Computed values

When LaMo2O6 [No. 4] is calculated with derived from displacements and Berry phases for the dielectric response (r2SCAN+U), the wavenumber of the lowest infrared-active vibration is 70 1/cm. When Gd3CuO6 [P-1] is calculated with derived from displacements and Berry phases for the dielectric response (r2SCAN+U), the wavenumber of the lowest infrared-active vibration is 95 1/cm. When BaSr2Y2Cu2PtO10 [Cm] is calculated with derived from displacements and Berry phases for the dielectric response (r2SCAN+U), the wavenumber of the lowest infrared-active vibration is 59 1/cm. We ran derived from displacements and Berry phases for the dielectric response (r2SCAN+U) on MgMnGe2O6 [No. 146] and found that its wavenumber of the lowest infrared-active vibration is 175 1/cm. We ran derived from displacements and Berry phases for the dielectric response (r2SCAN) on SrLaMgRuO6 [No. 4] and found that its wavenumber of the lowest infrared-active vibration is 78 1/cm. We ran derived from displacements and Berry phases for the dielectric response (r2SCAN) on CaYO2(O2) [No. 8] and found that its wavenumber of the lowest infrared-active vibration is 129 1/cm. When Ba3NbO6 [No. 1] is calculated with derived from displacements and Berry phases for the dielectric response (r2SCAN+rVV10), the wavenumber of the lowest infrared-active vibration is 77 1/cm. We ran derived from displacements and Berry phases for the dielectric response (r2SCAN+U) on Fe3CrV4O16 [P2/m] and found that its wavenumber of the lowest infrared-active vibration is 156 1/cm. We ran derived from displacements and Berry phases for the dielectric response (r2SCAN+U) on SrNi4O8 [No. 166] and found that its wavenumber of the lowest infrared-active vibration is 93 1/cm. We ran derived from displacements and Berry phases for the dielectric response (r2SCAN+U) on Ca2Mo3O8 [No. 2] and found that its wavenumber of the lowest infrared-active vibration is 158 1/cm. When ZnCoSi2O6 [No. 15] is calculated with derived from displacements and Berry phases for the dielectric response (r2SCAN+U), the wavenumber of the lowest infrared-active vibration is 157 1/cm. When Mg2CoV2O8 [No. 64] is calculated with derived from displacements and Berry phases for the dielectric response (r2SCAN+U), the wavenumber of the lowest infrared-active vibration is 226 1/cm. We ran derived from displacements and Berry phases for the dielectric response (r2SCAN) on Cr8O21 [No. 1] and found that its wavenumber of the lowest infrared-active vibration is 325 1/cm. When GdScO3 [Pnma] is calculated with derived from displacements and Berry phases for the dielectric response (r2SCAN), the wavenumber of the lowest infrared-active vibration is 97 1/cm. We ran derived from displacements and Berry phases for the dielectric response (r2SCAN) on MgVO3 [No. 63] and found that its wavenumber of the lowest infrared-active vibration is 159 1/cm. When huebnerite MnWO4 is calculated with derived from displacements and Berry phases for the dielectric response (r2SCAN+U), the wavenumber of the lowest infrared-active vibration is 150 1/cm. We ran derived from displacements and Berry phases for the dielectric response (r2SCAN+U) on Ni2Mn3O8 [No. 12] and found that its wavenumber of the lowest infrared-active vibration is 212 1/cm. When CuNiMnO4 [No. 74] is calculated with derived from displacements and Berry phases for the dielectric response (r2SCAN+U), the wavenumber of the lowest infrared-active vibration is 89 1/cm. We ran derived from displacements and Berry phases for the dielectric response (r2SCAN+U) on γ-CuMoO4 [P-1] and found that its wavenumber of the lowest infrared-active vibration is 93 1/cm. When Sr2Mn(OH)6 [P21/c] is calculated with derived from displacements and Berry phases for the dielectric response (r2SCAN+U), the wavenumber of the lowest infrared-active vibration is 96 1/cm. We ran derived from displacements and Berry phases for the dielectric response (r2SCAN+U) on Sr2Cu(OH)6 [No. 14] and found that its wavenumber of the lowest infrared-active vibration is 93 1/cm. When CaLaCrTiO6 [Pc] is calculated with derived from displacements and Berry phases for the dielectric response (r2SCAN), the wavenumber of the lowest infrared-active vibration is 92 1/cm.